First-principles data

## AlLiSe₂ [No. 156]
GGA-PBE results
magnetic moment: 0.00 μB per atom

## Cd2ZnO3 [Cmc21]
r2SCAN meta-GGA results
magnetic moment: 0.00 μB per atom